Computed values

At the r2SCAN meta-GGA level, P on Si's site next to a vacancy of Si in 3C-SiC (F-43m) (3C polytype, charge 0, Cs symmetry) (remark: the ground state's spin is unsure) shows a shortest P–C bond length at the defect of 1.749 Å and a total spin magnetic moment of 3 μ_B.